{"formula": "SrAg5In", "sg": "I-4m2", "xc": "PBEsol", "remark": "without LO-TO splitting", "highest Γ-point phonon frequency [cm⁻¹]": 197}
{"formula": "Al₂NP", "sg": "R3m", "case": "(0001) in-plane biaxial strain of -4.5%", "xc": "PBEsol", "remark": "without LO-TO splitting", "highest Γ-point phonon frequency [cm⁻¹]": 647}
{"formula": "Ru₂LaP₂", "sg": "Fmmm", "xc": "PBEsol", "remark": "doubtful: it relaxed to a cell whose proportions differ from the given one's by over 8%", "mean atomic volume [Å³/atom]": 17.0}
{"formula": "Sn₂CaSrN₄", "sg": "P4mm", "xc": "r2SCAN", "remark": "doubtful", "hole effective mass mh* harmonically averaged over directions [m_0]": 0.769}
{"formula": "RbYSeTe", "sg": "R3m", "xc": "PBEsol", "remark": "without LO-TO splitting", "highest Γ-point phonon frequency [cm⁻¹]": 193}
{"formula": "L12 MnNi3", "sg": "Pm-3m", "case": "+1.6% biaxial strain in the (001) plane", "xc": "rSCAN", "magnetic moment [μB/atom]": 1.38, "experimental value": "unstrained MnNi3 (Cu3Au type (L1_2), Pm-3m): saturation moment per atom 1.02 μB"}
{"formula": "AgInSeS", "sg": "Pm", "xc": "PET-OMat-S (machine-learned potential)", "mean atomic volume [Å³/atom]": 27.4}
{"formula": "YZn₂Sr", "sg": "Fm-3m", "xc": "LDA", "bulk elastic modulus [GPa]": 51}
{"formula": "Bi₂Pt₂Pd", "sg": "R-3m", "case": "(0001) in-plane biaxial strain of +2%", "xc": "HSE06", "calculated bandgap energy [eV]": 0.00}
{"formula": "MgCuAs", "sg": "P6₃mc", "xc": "LAK", "remark": "doubtful: it includes the strain energy of another functional's geometry", "ΔHf [eV atom⁻¹]": -0.35}
{"formula": "BiCd₆Ba₂Sb", "sg": "Amm2", "case": "at the lattice parameters of Ba₂In₆BiSb", "xc": "BLYP", "calculated bandgap energy [eV]": 0.00}
{"formula": "L21 AlCu₂Ti", "case": "(001) in-plane biaxial strain of +1.6%", "xc": "PBEsol", "density of states N(E) averaged over approximately EF ± 0.2 eV [states/eV per atom]": 0.429, "mean Fermi velocity ⟨vF⟩ [10⁵ m/s]": 4.858, "total energy per atom referenced to zero strain [meV per atom]": 2.540, "average in-plane normal stress (+ tensile, − compressive) [GPa]": 2.233}